Calculated properties

compound & case & method & remark & O 1s chemical shift in binding energy, referenced to the average of all O sites in the defect-free film [eV] \\
\hline
amorphous phase of InGaZnO4 (3 K/ps quench) & O atom (neighbours Ga at 1.88 Å (which has 4 O), Zn at 2.00 Å (3 O), Zn at 2.10 Å (4 O), In at 2.18 Å (5 O); 2.97 Å from the defect) at an O vacancy (charge +2; the missing O was bonded to 1 In, 1 Ga and 2 Zn; nearest metals Zn at 2.2 Å, In at 2.5 Å, Ga at 2.7 Å, Zn at 3.0 Å and In at 3.5 Å) & r²SCAN ΔSCF & not checked against measurements; a learned potential made the glass; includes a lasting rearrangement of the glass; without the cell's charged background, about 0.2 eV higher per unit of positive charge & 0.83 \\